{"compound": "monoclinic P21/c ZrO₂ co-doped with Ga (6.25%) and V (6.25%) on the cation sublattice", "system": "stress-free, one quasi-random Zr28Ga2V2O64 cell", "method": "r²SCAN+rVV10", "angle between the a and c axes of the monoclinic cell (β) [degrees]": 98.3, "V/N_cation [Å³]": 34.76}
{"compound": "monoclinic (P21/c) ZrO2 with Sr on 3.12% of the cation sites and Ta on 6.25% of the cation sites", "system": "stress-free, one quasi-random Zr29Ta2SrO64 cell", "method": "r²SCAN+rVV10", "angle between the a and c axes of the monoclinic cell (β) [degrees]": 99.0, "V/N_cation [Å³]": 35.07}
{"compound": "Si:ZrO₂ in the monoclinic P21/c structure at 6.25% cation substitution, the dopants filling consecutive adjacent cation planes normal to the polar phase's c axis", "system": "stress-free, Zr30Si2O64 cell", "method": "r²SCAN+rVV10", "remark": "the monoclinic phase is strongly distorted", "angle between the a and c axes of the monoclinic cell (β) [degrees]": 98.5, "V/N_cation [Å³]": 35.04}
{"compound": "O-deficient, Ca-doped monoclinic Hf₀.₅Zr₀.₅O₂ (P21/c), 3.12% of cation sites holding Ca and 1.56% of O sites empty for charge neutrality", "system": "clamped to the polar phase's (001) plane at -2% biaxial strain, in its own lowest orientation, one quasi-random Zr16Hf15CaO63 cell", "method": "r²SCAN+rVV10", "angle between the a and c axes of the monoclinic cell (β) [degrees]": 97.9, "V/N_cation [Å³]": 33.80, "(σ_xx + σ_yy)/2 with z along the plane normal, tensile positive [GPa]": -9.7}
{"compound": "O-deficient, B-doped monoclinic ZrO₂ (P21/c), 12.5% of cation sites holding B and 3.12% of O sites empty for charge neutrality", "system": "stress-free, one quasi-random Zr28B4O62 cell", "method": "r²SCAN+rVV10", "angle between the a and c axes of the monoclinic cell (β) [degrees]": 98.6, "V/N_cation [Å³]": 34.85}
{"compound": "monoclinic (P21/c) HfO₂ with Ce on 6.25% of cation sites, the dopants filling adjacent cation planes in turn, normal to the polar phase's b axis", "system": "stress-free, Hf30Ce2O64 cell", "method": "r²SCAN+rVV10", "angle between the a and c axes of the monoclinic cell (β) [degrees]": 99.0, "V/N_cation [Å³]": 34.71}
{"compound": "ZrO₂:Gd,Ti (P21/c monoclinic), Gd on 6.25% and Ti on 3.12% of cation sites, compensating vacancies on 1.56% of O sites", "system": "stress-free, one quasi-random Zr29Gd2TiO63 cell", "method": "r²SCAN+rVV10", "angle between the a and c axes of the monoclinic cell (β) [degrees]": 99.1, "V/N_cation [Å³]": 35.37}
{"compound": "monoclinic ZrO₂ of space group P21/c doped with Y at a 12.5% cation-site fraction and F at a 6.25% anion-site fraction", "system": "stress-free, one quasi-random Zr28Y4O60F4 cell", "method": "r²SCAN+rVV10", "angle between the a and c axes of the monoclinic cell (β) [degrees]": 99.2, "V/N_cation [Å³]": 35.92}
{"compound": "ZrO₂:La,Y (P21/c monoclinic), La on 3.12% and Y on 3.12% of cation sites, compensating vacancies on 1.56% of O sites", "system": "stress-free, one quasi-random Zr30LaYO63 cell", "method": "r²SCAN+rVV10", "angle between the a and c axes of the monoclinic cell (β) [degrees]": 98.9, "V/N_cation [Å³]": 35.46}
{"compound": "monoclinic P21/c HfO₂ co-doped with Sc (12.5%) and Nb (12.5%) on the cation sublattice", "system": "stress-free, one quasi-random Hf24Sc4Nb4O64 cell", "method": "r²SCAN+rVV10", "angle between the a and c axes of the monoclinic cell (β) [degrees]": 99.3, "V/N_cation [Å³]": 33.83}
{"compound": "monoclinic P21/c ZrO₂ co-doped with Y (3.12%) and V (3.12%) on the cation sublattice", "system": "stress-free, one quasi-random Zr30YVO64 cell", "method": "r²SCAN+rVV10", "angle between the a and c axes of the monoclinic cell (β) [degrees]": 99.0, "V/N_cation [Å³]": 35.16}
{"compound": "Ce-doped monoclinic ZrO₂ (P21/c, 12.5% of cation sites) with the dopants successively filling adjacent cation planes perpendicular to the a axis of the polar phase", "system": "stress-free, Zr28Ce4O64 cell", "method": "r²SCAN+rVV10", "angle between the a and c axes of the monoclinic cell (β) [degrees]": 98.6, "V/N_cation [Å³]": 35.90}
{"compound": "Mg-doped monoclinic Hf₀.₅Zr₀.₅O₂ (P21/c) with 3.12% of cation sites doped, charge-compensating O vacancies on 1.56% of O sites and uncompensated O vacancies on a further 3.12%", "system": "stress-free, one quasi-random Zr16Hf15MgO61 cell", "method": "r²SCAN+rVV10", "angle between the a and c axes of the monoclinic cell (β) [degrees]": 99.1, "V/N_cation [Å³]": 34.51}
{"compound": "O-deficient, Be-doped monoclinic HfO₂ (P21/c), 3.12% of cation sites holding Be and 1.56% of O sites empty for charge neutrality", "system": "stress-free, one quasi-random Hf31BeO63 cell", "method": "r²SCAN+rVV10", "angle between the a and c axes of the monoclinic cell (β) [degrees]": 99.2, "V/N_cation [Å³]": 34.21}
{"compound": "monoclinic (P21/c) ZrO2 with La on 6.25% of the cation sites and W on 3.12% of the cation sites", "system": "stress-free, one quasi-random Zr29La2WO64 cell", "method": "r²SCAN+rVV10", "angle between the a and c axes of the monoclinic cell (β) [degrees]": 98.7, "V/N_cation [Å³]": 35.61}
{"compound": "monoclinic (P21/c) Hf0.5Zr0.5O2 with N on 1.56% of the anion sites and F on 1.56% of the anion sites", "system": "stress-free, one quasi-random Hf16Zr16O62NF cell", "method": "r²SCAN+rVV10", "angle between the a and c axes of the monoclinic cell (β) [degrees]": 99.3, "V/N_cation [Å³]": 34.74}
{"compound": "monoclinic (P21/c) HfO2 with Lu on 12.5% of the cation sites and Nb on 12.5% of the cation sites", "system": "stress-free, one quasi-random Hf24Lu4Nb4O64 cell", "method": "r²SCAN+rVV10", "angle between the a and c axes of the monoclinic cell (β) [degrees]": 99.2, "V/N_cation [Å³]": 34.35}
{"compound": "HfO₂:La,Ce (P21/c monoclinic), La on 12.5% and Ce on 6.25% of cation sites, compensating vacancies on 3.12% of O sites", "system": "stress-free, one quasi-random Hf26La4Ce2O62 cell", "method": "r²SCAN+rVV10", "angle between the a and c axes of the monoclinic cell (β) [degrees]": 97.7, "V/N_cation [Å³]": 36.03}
{"compound": "O-deficient, Sr-doped monoclinic ZrO₂ (P21/c), 3.12% of cation sites holding Sr and 1.56% of O sites empty for charge neutrality", "system": "clamped to the polar phase's (001) plane at -2% biaxial strain, in its own lowest orientation, one quasi-random Zr31SrO63 cell", "method": "r²SCAN+rVV10", "angle between the a and c axes of the monoclinic cell (β) [degrees]": 97.7, "V/N_cation [Å³]": 34.20, "(σ_xx + σ_yy)/2 with z along the plane normal, tensile positive [GPa]": -9.1}
{"compound": "monoclinic (P21/c) ZrO2", "system": "clamped to the polar phase's (101) plane at +3% biaxial strain, in its own lowest orientation", "method": "r²SCAN+rVV10", "angle between the a and c axes of the monoclinic cell (β) [degrees]": 95.6, "V/N_cation [Å³]": 33.61, "(σ_xx + σ_yy)/2 with z along the plane normal, tensile positive [GPa]": -6.9}
{"compound": "monoclinic (P21/c) ZrO2 with Bi on 12.5% of the cation sites and compensating vacancies on 3.12% of the O sites", "system": "stress-free, one quasi-random Zr28Bi4O62 cell", "method": "r²SCAN+rVV10", "remark": "the monoclinic phase is strongly distorted", "angle between the a and c axes of the monoclinic cell (β) [degrees]": 98.6, "V/N_cation [Å³]": 36.37}
{"compound": "monoclinic P21/c HfO₂ co-doped with Gd (6.25%) and Nb (6.25%) on the cation sublattice", "system": "stress-free, one quasi-random Hf28Gd2Nb2O64 cell", "method": "r²SCAN+rVV10", "angle between the a and c axes of the monoclinic cell (β) [degrees]": 99.1, "V/N_cation [Å³]": 34.53}
{"compound": "monoclinic ZrO₂ of space group P21/c doped with Ta at a 12.5% cation-site fraction and N at a 6.25% anion-site fraction", "system": "stress-free, one quasi-random Zr28Ta4O60N4 cell", "method": "r²SCAN+rVV10", "angle between the a and c axes of the monoclinic cell (β) [degrees]": 99.3, "V/N_cation [Å³]": 34.72}
{"compound": "monoclinic Hf₀.₅Zr₀.₅O₂ of space group P21/c doped with Ta at a 6.25% cation-site fraction and N at a 3.12% anion-site fraction", "system": "stress-free, one quasi-random Hf15Zr15Ta2O62N2 cell", "method": "r²SCAN+rVV10", "angle between the a and c axes of the monoclinic cell (β) [degrees]": 99.3, "V/N_cation [Å³]": 34.55}
{"compound": "Ti-substituted HfO₂ (monoclinic, P21/c) with a Ti cation fraction of 37.5%", "system": "stress-free, one quasi-random Hf20Ti12O64 cell", "method": "r²SCAN+rVV10", "angle between the a and c axes of the monoclinic cell (β) [degrees]": 99.4, "V/N_cation [Å³]": 32.40}
{"compound": "monoclinic HfO₂ of space group P21/c doped with Ta at a 3.12% cation-site fraction and N at a 1.56% anion-site fraction", "system": "stress-free, one quasi-random Hf31TaO63N cell", "method": "r²SCAN+rVV10", "angle between the a and c axes of the monoclinic cell (β) [degrees]": 99.3, "V/N_cation [Å³]": 34.20}
{"compound": "monoclinic P21/c ZrO₂ co-doped with Al (12.5%) and Mo (6.25%) on the cation sublattice", "system": "stress-free, one quasi-random Zr26Al4Mo2O64 cell", "method": "r²SCAN+rVV10", "remark": "the monoclinic phase is strongly distorted", "angle between the a and c axes of the monoclinic cell (β) [degrees]": 98.3, "V/N_cation [Å³]": 34.28}
{"compound": "Ge-substituted Hf₀.₅Zr₀.₅O₂ (monoclinic, P21/c) with a Ge cation fraction of 9.38%", "system": "stress-free, one quasi-random Zr15Hf14Ge3O64 cell", "method": "r²SCAN+rVV10", "angle between the a and c axes of the monoclinic cell (β) [degrees]": 98.4, "V/N_cation [Å³]": 34.41}
{"compound": "monoclinic (P21/c) Hf0.5Zr0.5O2 with Ce on 6.25% of the cation sites", "system": "clamped to the polar phase's (001) plane at +2% biaxial strain, in its own lowest orientation, one quasi-random Hf15Zr15Ce2O64 cell", "method": "r²SCAN+rVV10", "angle between the a and c axes of the monoclinic cell (β) [degrees]": 99.4, "V/N_cation [Å³]": 35.37, "(σ_xx + σ_yy)/2 with z along the plane normal, tensile positive [GPa]": 0.0}
{"compound": "N-substituted m-phase Hf₀.₅Zr₀.₅O₂ (P21/c) with an anion-site N fraction of 3.12% and a compensating O-vacancy fraction of 1.56%", "system": "stress-free, one quasi-random Hf16Zr16O61N2 cell", "method": "r²SCAN+rVV10", "angle between the a and c axes of the monoclinic cell (β) [degrees]": 99.4, "V/N_cation [Å³]": 34.78}
{"compound": "monoclinic (P21/c) Hf0.5Zr0.5O2 with Ti on 18.8% of the cation sites", "system": "stress-free, one quasi-random Hf13Zr13Ti6O64 cell", "method": "r²SCAN+rVV10", "angle between the a and c axes of the monoclinic cell (β) [degrees]": 99.3, "V/N_cation [Å³]": 33.74}
{"compound": "Sn:HfO₂, monoclinic P21/c, with Sn on 3.12% of cation sites and uncompensated V_O on 3.12% of O sites", "system": "stress-free, one quasi-random Hf31SnO62 cell", "method": "r²SCAN+rVV10", "angle between the a and c axes of the monoclinic cell (β) [degrees]": 99.2, "V/N_cation [Å³]": 34.27}